Calculated properties

Glide on (111) with slip vector 1/2[1-10] in cubic SiC in No. 216 (shuffle plane, 3% tension along the slip-plane normal, work done against that constant stress included) was studied in PBEsol on r2SCAN geometries (remark: not checked against measurements), where its γ_usf, relaxed parallel as well as perpendicular to the slip plane equals 3267 mJ/m².
[0001](10-10) slip in hexagonal InP in No. 186 (glide plane in the 2.41 Å interlayer gap) was studied in PBEsol on r2SCAN geometries (remark: not checked against measurements; the true top may lie between two points), where its unstable stacking fault energy γ_usf with relaxation only normal to the slip plane equals 1355 mJ/m².
Within DFT-r2SCAN, glide on (0001) with slip vector 1/3[1-100] in hexagonal ZnO in No. 186 (glide-set plane, n-type with a carrier density of 10×10²⁰ cm^-3) (remark: not checked against measurements) is found to have an unstable stacking fault energy γ_usf with relaxation only normal to the slip plane of 1004 mJ/m², a u_max/u_slip on the γ-line, with relaxation only perpendicular to the slip plane of 0.5, an ideal shear strength (atoms relaxed only normal to the slip plane) of 17.68 GPa and a generalized stacking fault energy (GSFE) at the end of the slip path, relaxed only normal to the fault plane of 58.2 mJ/m².
Glide on (111) with slip vector 1/2[1-10] in cubic ZnTe in No. 216 (shuffle set, n = 10×10²⁰ cm⁻³) was studied in DFT-r2SCAN (remark: not checked against measurements), where its unstable stacking fault energy γ_usf with relaxation only normal to the slip plane equals 531 mJ/m², its u_max/u_slip on the γ-line, with relaxation only perpendicular to the slip plane equals 0.5 and its ideal shear strength (atoms relaxed only normal to the slip plane) equals 3.95 GPa.